Simulation summary

Task: estimate the LDA result for orthorhombic ordered CdS0.25Se0.25Te0.5 in Pmm2, #25 (remark: doubtful).
Answer: density of states within about 0.2 eV of the Fermi energy 0.251 states/eV per atom

Q: What does PBE give for monoclinic lanthanum tantalate in C2/c, #15 (cell parameters taken from YTaO4)?
A: The G_Hill is 70.39 GPa, the E_VRH is 189.3 GPa, the ν (Hill average) is 0.345, the speed of sound (longitudinal, polycrystalline) is 5.927 km/s and the transverse acoustic velocity v_T in polycrystalline form is 2.883 km/s.

Q: What does PBE+D3(BJ) give for W3HfS8 in P-6m2?
A: The volume is 18.3 Å^3/atom.

Q: What does rVV10 give for 3R graphite (carbon) (C2/m before relaxation) (remark: doubtful)?
A: The c-axis lattice parameter is 10.12 Å.
In the lab, it shows a = 2.461, c = 10.061 Å (graphite β, rhombohedral, hexagonal axes).